Simulation summary

| crystal | space group | case | theory | remark | result |
|---|---|---|---|---|---|
| SiH<sub>2</sub>OH on the (0001) surface of ruthenium | - | - | r2SCAN+rVV10//rev-vdW-DF2 | the same calculation in rev-vdW-DF2 missed its lab check; a bond is so stretched that an adsorbate may be little more than its pieces; some starts fell apart, so it may be short-lived | formation energy (against H2O(g), SiH4(g) and H2(g)) -3.70 eV |
| Si | Fd-3m | In_Si at the ISF on the (111) plane, defect charge 0, associated charge carrier included, high-doping limit | r2SCAN (VASP) | - | relaxation volume (far from the fault) 11.2 Å³ |
| the reaction BI* + H* → HI* + B* on Mo(110) | - | - | RPBE//rev-vdW-DF2 | not checked against measurements | reaction energy (each species adsorbed separately) 1.52 eV |
| gas-phase dissociative electron attachment e⁻ + SnMe2(SiH3) → SnMe(SiH3)⁻ + CH3 | - | - | PBE0-D3(BJ)//ωB97X-D3(BJ) | not checked against measurements | thermochemical threshold energy at 0 K 0.42 eV |
| dangling bond on a Si atom back-bonded to three Si atoms, with F added, near the interface between Al<sub>2</sub>O<sub>3</sub> and Si(001) | - | 0.9 Å deep in Si, interface 1, top Al<sub>2</sub>O<sub>3</sub>/Si(001) interface | r2SCAN | one site in one model; the site was built around H, so may be tight; a lower structure may be missing; the passivant also bonds to other atoms; not checked against measurements | binding energy (positive if bound) relative to interstitial F 8.0 Å into the Si (Fermi level at the VBM of Si) 2.27 eV; binding energy (positive if bound) relative to interstitial F 8.0 Å into the Si (Fermi level at mid-gap of Si) 2.65 eV; binding energy (positive if bound) relative to interstitial F 8.0 Å into the Si (Fermi level at the CBM of Si) 2.28 eV |
| gas-phase dissociative ionization e⁻ + Sn(nBu)Cl3 → Sn(nBu)Cl2⁺ + Cl + 2 e⁻ | - | - | B2GP-PLYP-D3(BJ)//ωB97X-D3(BJ) | not checked against measurements | thermochemical threshold energy at 0 K 11.02 eV |
| first transition state in the aqueous cleavage of the Si-Si bond of SiH-Si under the dimer of a nine-atom cage cut from Si(100) and capped with H (a cluster model of silicon) by HF2⁻ | - | 3 further explicit waters, etchant at 1 mol/L, direct path with no adduct; at this point: Si-F forms and Si-Si breaks | ωB97M-V/SMD//B3LYP-D4 | - | Si-Si Wiberg bond order (bond to the leaving group) 0.14; intrinsic atomic orbital charge on the central Si 0.68 e; intrinsic atomic orbital charge on the leaving Si -0.28 e; Si-F Wiberg bond order (forming bond) 0.56 |
| Rh | Fm-3m | free-standing 1.1 nm thick (111) film, 5 atomic layers, 300 K, current along [1-21] | RPBE on rescaled r2SCAN geometries | not checked against measurements; functionals differ widely on its moments | ballistic conductance per width 25.5 G₀/nm; ballistic conductance per cross-sectional area 1.77 ×10¹⁵ S/m²; ratio to the bulk's ballistic conductance per area 0.787; ratio to the bulk's conductivity (at the same constant relaxation time) 0.653 |
| IrSn<sub>2</sub> | Fm-3m | r²SCAN geometry | HSE06 | - | ballistic conductance per area (across the (001) plane) 0.613 ×10¹⁵ S/m²; ballistic conductance per area (across the (110) plane) 0.603 ×10¹⁵ S/m²; ballistic conductance per area (across the (111) plane) 0.630 ×10¹⁵ S/m² |
| the gas-phase dissociation LaS⁺ → La + S⁺ | - | - | ωB97M-V//ωB97X-D3(BJ) | not checked against measurements; includes a large, rough spin-orbit shift; an atom's spin-orbit lowering may be too small | dissociation energy at 0 K 10.56 eV |
| reaction Mo(N(CH3)2)2(NH3)* → Mo(N(CH3)2)2* + NH3* on Mo/N-terminated β-Mo2N(001) | - | - | rev-vdW-DF2 | - | Mo-N distance in the transition state (breaking bond) 4.34 Å; magnitude of the transition state's imaginary frequency (rigid slab) 44 cm-1; net Bader charge on the adsorbate in the transition state -0.47 e; zero-point correction to the forward barrier -0.09 eV |
| amorphous In-Ga-Zn oxide (In:Ga:Zn = 4:2:3) | - | Zn atom (bonded to 4 O; to 5 O without the defect; 3.86 Å from the defect) at interstitial H (charge +1; as a hydroxyl; nearest metals Zn at 2.3 Å, Zn at 2.4 Å, Zn at 2.4 Å, In at 2.5 Å and Ga at 3.0 Å) | r2SCAN | such values missed their lab check; a learned potential made the glass; the sign means little, as η is near 1 | quadrupole coupling C_Q of ⁶⁷Zn -15.0 MHz; field-gradient asymmetry η 0.92 |
| wurtzite AlN with 8.33% Li and 8.33% Ta on the cation sublattice | - | zero pressure, one Al<sub>40</sub>Li<sub>4</sub>Ta<sub>4</sub>N<sub>48</sub> SQS | HSE06 | - | longitudinal sound speed along c at open circuit 8.31 km/s |
| reaction TaH2(Cp)* → TaH(Cp)* + H* on Si-terminated TaSi2(10-12) | - | - | harmonic transition-state theory on rev-vdW-DF2 | this method missed its lab check on barriers | log10 of the backward rate constant in s⁻¹ (300 °C, per site at unit coverages) 9.6 |
| gaseous SnMe2I2 | - | name: diiododimethyltin | PBE0-D3(BJ)//ωB97X-D3(BJ) | not checked against measurements | vertical ionization energy 8.87 eV; adiabatic ionization energy (the cation is rearranged) 8.51 eV; adiabatic electron affinity 1.56 eV |
| amorphous TiO2 with 4.1 OH per nm² | - | reaction O-[C3H9Si]* + Ru(EtCp)2 → O-Ru(EtCp)* + [C3H9Si]EtCp (Ru(EtCp)2 = bis(ethylcyclopentadienyl)ruthenium) at a full inhibitor layer of (dimethylamino)trimethylsilane (bound by SiMe3(NMe2) + H* → SiC3H9* + C2H7N; 3.4 per nm²), 1.46 nm² cell, gas at 10 Pa | transition-state theory on ωB97M-V//r2SCAN+rVV10 | not checked against measurements; a higher saddle may lie on the way; one patch of a glass that a learned potential made; with estimated vibrations | Arrhenius activation energy of the reaction from the adsorbed state (250 °C) 4.26 eV; log10 of the rate constant of the reaction from the adsorbed state in s⁻¹ (250 °C) -28.3; log10 of the reverse rate constant in s⁻¹ (250 °C) 5.2; log10 of the reaction probability per collision (250 °C) -39.3 |
| aqueous cleavage of the Si-Si bond of SiF-Si under the dimer of a nine-atom cage cut from Si(100) and capped with H (a cluster model of silicon) by HF | - | microsolvated by 3 extra waters, 1 mol/L etchant, associative route | PBE0-D3(BJ)/SMD//B3LYP-D4 | this method missed its lab check | Gibbs energy barrier at 25 °C (largest rise from the reactants or any minimum reached first) 89.7 kJ/mol; log10 of the Eyring rate per bond in s⁻¹ (25 °C, 1 mol/L of etchant) -2.9 |
| gaseous Nb(NtBu)(NEt2)2 | - | name: (tert-butylimido)bis(diethylamido)niobium | binary-encounter-Bethe (BEB) theory on Hartree-Fock orbitals with an ωB97M-V threshold | not checked against measurements; Hartree-Fock's electronic state may differ from DFT's | peak total electron-impact ionization cross section 43.1 Å²; electron energy at the peak of the ionization cross section 76 eV |
| InGaZnO<sub>4</sub> quenched into the amorphous state at 3 K ps⁻¹ | - | O atom (bonded to 3 In; 3.74 Å from the defect) at interstitial H (charge -1; as a hydroxyl; nearest metals Zn at 2.3 Å, Ga at 2.3 Å, In at 2.5 Å, Ga at 2.8 Å and In at 2.8 Å) | r2SCAN | not checked against measurements; a learned potential made the glass; it may ionize in a larger cell; metals trap two of the electrons, and in HSE06 such forms are almost never as stable as charge +1; without the cell's charged background, about 0.2 eV higher per unit of positive charge; with the core hole its sign may differ | initial-state O 1s binding-energy shift (relative to its element's mean in the defect-free film) -0.57 eV; initial-state O 1s binding-energy shift (relative to the same atom without the defect) -0.11 eV |
| hydroxyl-terminated α-Al<sub>2</sub>O<sub>3</sub>(0001) at a bridging OH coverage of 15.3 nm⁻² | - | adsorbed product of the step O-H* + O-Hf(OH)3* → (O)2Hf(OH)2* + H2O (earlier: HfCl4 binds at O-H and loses Cl as HCl, then H2O replaces the grafted group's Cl with OH, releasing HCl (three times)), adsorbed at an areal density of 0.73/nm² | r2SCAN on r2SCAN+rVV10 geometries | the product may have lower forms | shift of the vacuum level by the adsorbate (relative to the adsorbate-free surface) 0.59 eV |
| bare Ir(111) | - | Mo atom (bonded to 5 Cl, and to 3 Ir of the surface) of intact adsorbed MoCl5, coverage 0.98 per nm² | RPBE ΔSCF on r2SCAN+rVV10 geometries | not checked against measurements; may be in another magnetic state; less sure for a transition metal in a compound | core-level Mo 3d5/2 binding-energy shift (relative to Mo bonded to 6 C in gaseous hexacarbonylmolybdenum, after adding the adsorbate-free surface's work function) -0.75 eV |
| polar orthorhombic (Pca21) ZrO2 with Sc on 6.25% of the cation sites, compensating vacancies on 1.56% of the O sites and uncompensated vacancies on 1.56% of the O sites | - | stress-free, one quasi-random Zr30Sc2O62 cell, uniform polarization reversal with the polar and spacer layers swapping roles | PBEsol | the same calculation in r2SCAN+rVV10 missed its lab check; real films switch at far lower fields | intrinsic coercive field from the path's steepest slope (forward) 8.3 MV/cm; intrinsic coercive field from the path's steepest slope (backward) 6.6 MV/cm |
| interstitial H in amorphous In-Ga-Zn oxide (In:Ga:Zn = 5:1:6) | - | charge +1, as a hydroxyl whose O is bonded to Zn at 2.04 Å, Zn at 2.22 Å, In at 2.52 Å, with the next O 2.19 Å from H | r2SCAN | a learned potential made the glass; this method's wavenumbers just missed their lab check | harmonic O-H stretch wavenumber 3668 cm-1; O-H bond length 0.970 Å; Bader charge of H 0.56 e |
| Cu | Fm-3m | isolated 0.72 nm thick (100) slab, thickness: 4 atomic layers, adsorbate: O (ordered, top side only), coverage: 7.8 atoms/nm² | RPBE on rescaled r2SCAN geometries | - | density of states at the Fermi level (per atom of the conductor) 0.410 states/(eV atom) |
| gas-phase dissociative electron attachment e⁻ + Zr(OtBu)4 → Zr(OtBu)3⁻ + OtBu | - | - | PBE0-D3(BJ)//ωB97X-D3(BJ) | not checked against measurements | thermochemical threshold energy at 0 K 4.64 eV |
| S on the Ni sublattice at the Σ5 (310)[001] symmetric tilt GB of NiSi<sub>2</sub> with the fluorite structure | - | most favorable segregation site, 1 solute per 0.92 nm² | r2SCAN | - | shortest S-Si distance from the solute 2.17 Å; Bader charge of the S solute -1.34 e; Voronoi volume of the S solute 17.6 Å³ |
| In(CH<sub>3</sub>)<sub>3</sub> + HI → In(CH<sub>3</sub>)<sub>2</sub>I + CH<sub>4</sub> (gas-phase protonolysis) | - | - | PW6B95-D3(BJ)//ωB97X-D3(BJ) | the same calculation in ωB97M-V missed its lab check on activation energies | activation enthalpy at 298 K (from separated reactants, singlet path) 5.7 kJ/mol |
| O vacancy near the interface of orthorhombic Hf<sub>0.5</sub>Zr<sub>0.5</sub>O<sub>2</sub>(100) on amorphous SiO<sub>2</sub> | - | 5.7 Å into the orthorhombic Hf0.5Zr0.5O2 from interface 2, at a site bonded to 2 Hf + 1 Zr, Fermi level at the VBM of orthorhombic Hf0.5Zr0.5O2, against O2 molecules | HSE06 | one site in one model; the defect moves or rebonds away from this site; not checked against measurements | formation energy (charge +2) -2.78 eV |
| gaseous GeCl(SMe2) | - | name: chloro(dimethyl sulfide)germanium | ωB97M-V//ωB97X-D3(BJ) | not checked against measurements | adiabatic electron affinity (the anion is in loosely held pieces) 0.74 eV |
| [Ce(C<sub>2</sub>H<sub>4</sub>O<sub>2</sub>)(OH)(H<sub>2</sub>O)<sub>7</sub>]3+ (solvent: water) | - | capped square antiprismatic, singlet, ligand bound by 1 carboxyl O, protonated at carboxyl O; ligand, in any protonation state: acetate | ωB97M-V/SMD//B3LYP-D4 with no outer waters | - | Wiberg bond order from Ce to the ligand's carboxyl O 0.42; Wiberg bond order from Ce to hydroxide 1.38; lowest Wiberg bond order from Ce to water 0.32; highest Wiberg bond order from Ce to water 0.39 |
| aqueous conversion of [Co(C2H3N3)(H2O)5]³⁺ (octahedral, singlet, ligand bound by 1 ring N, protonated at ring N) to [Co(C2H4N3)(OH)(H2O)4]³⁺ (octahedral, quintet, ligand bound by 1 ring N, protonated at ring N ×2) | - | balanced by liquid water; ligand, in any protonation state: 1,2,4-triazole | PBE0-D3(BJ)/SMD//B3LYP-D4 with no outer waters | not checked against measurements | standard Gibbs energy change at 25 °C 16.3 kJ/mol |
| amorphous SiO2 with 4.1 OH per nm² | - | reaction O-H* + Hf(NMe2)4 → O-Hf(NMe2)3* + HNMe2 (Hf(NMe2)4 = tetrakis(dimethylamido)hafnium) at a full inhibitor layer of CF3COOH (bound by CF3COOH + OH* → C2O2F3* + H2O; 3.4 per nm²), 1.45 nm² cell | ωB97M-V//r2SCAN+rVV10 | not checked against measurements; one patch of a glass that a learned potential made; the slab has a lower form | reaction energy (from the separated reactants to the adsorbed products) -1.04 eV; reaction energy (from the separated reactants to the separated products) -0.63 eV |